DFT results

Sc4O3S3 in P2/m, external pressure of 8 GPa
functional: r2SCAN+D3(BJ)
computed smallest direct gap: 0.217 eV

titanium nitride (TiN) in P63/mmc, same cell size and shape as HfN
functional: RPBE
density of states within about 0.2 eV of the Fermi level: 0.506 states/eV per atom

CuAgCeGe2 in I-4m2, biaxially strained by -0.5% in the (001) plane
functional: DFT-PBE
largest spin moment on one atom: 0.653 μB
energy relative to the unstrained cell: 0.366 meV/atom
mean in-plane stress, positive in tension: -0.656 GPa

LuScAl2O6 in Fm-3m
functional: MACE-MPA-0 (machine-learned potential)
energy of formation: -3.15 eV/atom

HfO2 in P42/nmc, +2% uniaxial strain along [001]
functional: DFT (LDA)
energy relative to the unstrained cell: 4.240 meV/atom
uniaxial stress, positive in tension: 6.499 GPa

SrAg4P2 in R-3m
functional: MACE-MPA-0 (machine-learned potential)
elastic constant C44: 22.16 GPa
Poisson's ratio (Hill average): 0.362
longitudinal speed of sound in a polycrystal: 3.667 km/s
transverse speed of sound in a polycrystal: 1.704 km/s
elastic Debye temperature: 209.9 K

Na2Sb2TeSe3 in Pm, under biaxial strain of -3% in the (001) plane, other dimensions fixed
functional: DFT-PBEsol
remark: without LO-TO splitting
top optical phonon: 204 cm-1

silver metagermanate (Ag2GeO3) in Cmc21, same cell size and shape as Na2GeO3
functional: DFT-PBE
remark: doubtful
density of states within about 0.4 eV of the Fermi level: 0.071 states/eV per atom